{"compound": "Mg3Zn3In2N2S6", "space_group": "Pca21", "system": "carriers: electrons", "method": "HSE06 with spin-orbit coupling where it matters, over all directions", "electron effective mass [electron masses]": 0.31}
{"compound": "P4/nmm PbClF (001) deposited on P4/nmm CaHI (001)", "method": "r²SCAN+rVV10", "work of separation [J/m²]": 0.326, "shortest distance across [Å]": 3.74, "interface dipole [eV]": 0.464}
{"compound": "F-43m CdS (110) deposited on Cmc2_1 BaZnF4 (010)", "method": "r²SCAN+rVV10", "work of separation [J/m²]": 0.683, "shortest distance across [Å]": 2.37, "interface dipole [eV]": 0.977}
{"compound": "I41/amd TiO2(112) on R-3 La4Ti3O12(10-14), fit 2", "method": "r²SCAN+rVV10", "work of separation [J/m²]": 1.37, "shortest distance across [Å]": 1.84, "interface dipole [eV]": 2.01}
{"compound": "Ga2 Ir3 Lu1 (21-31)", "space_group": "P6/mmm", "method": "DFT (PBEsol)", "surface energy [J/m²]": 1.64}
{"compound": "P21/c La2SiO5(010) on P-4m2 CdZnTe2(100) [zincblende (110)]", "method": "r²SCAN+rVV10", "work of separation [J/m²]": 0.821, "shortest distance across [Å]": 2.24, "interface dipole [eV]": -1.88}
{"compound": "C2/m AlWO4 (20-1) deposited on R3m MoS2 (0001)", "method": "r²SCAN+rVV10", "work of separation [J/m²]": 0.320, "shortest distance across [Å]": 2.90, "interface dipole [eV]": 0.404}
{"compound": "P6_3/mmc Pt2B (0001) on a Fm-3m CaS (100) substrate", "method": "r²SCAN+rVV10 with HSE06 band edges", "remark": "this method failed a lab check: a barrier's change between two metals on one substrate", "electron barrier [eV]": 0.853, "hole barrier [eV]": 2.54}